Calculated properties

the boron interstitial (B_i) in the vicinity of the Si(001)–SiO2 interface (structural model 2) (0.6 Å into the Si from interface 1, bonded to 2 O + 1 Si at charge +1, bonded to 2 O + 1 Si at charge -1) was studied in HSE (remark: one site in one model; one charge is only metastable; includes a wider rearrangement of the stack; not converged with the cell's size; this method missed its lab check), where its ε(0/-1) − E_VBM, Si equals 1.14 eV, its separation of the Si conduction-band bottom from the 0/-1 charge-state transition level, E_CBM − ε equals -0.02 eV, its (0/-1) charge transition level above the VBM of amorphous SiO2 equals 4.91 eV and its depth of the (0/-1) defect level below the conduction band edge of amorphous SiO2 equals 2.57 eV.